Si substituting for Al at the Σ5 (310)[001] symmetric tilt grain boundary in θ-CuAl2, number of solute atoms per unit GB area = 1.1 nm⁻²
functional: RPBE
remark: not checked against measurements; may include another fault beside the boundary
energy of segregation from the same kind of site in bulk CuAl2 to the most stable site (negative if bound): -0.19 eV